Σ13 (510)[001] symmetric tilt grain boundary in rock-salt TiN
functional: DFT-PBEsol
remark: not checked against measurements
grain boundary energy: 2.249 J/m²

the asymmetric 24° grain boundary (-2 -8 10 5)/(-11 5 6 3) in hcp Ru
functional: DFT-PBEsol
remark: not checked against measurements
grain boundary energy: 2.16 J/m²

asymmetric Σ3 [1$\bar{1}$0] tilt boundary joining the (55$\bar{4}$) and ($\bar{1}$$\bar{1}$8) planes of two body-centred cubic tungsten grains
functional: RPBE
remark: the same calculation in r2SCAN missed its lab check
grain boundary energy: 1.353 J/m²

symmetric Σ17 (410) [001] tilt grain boundary in face-centered cubic rhodium
functional: RPBE
remark: the same calculation in r2SCAN missed its lab check
grain boundary energy: 1.492 J/m²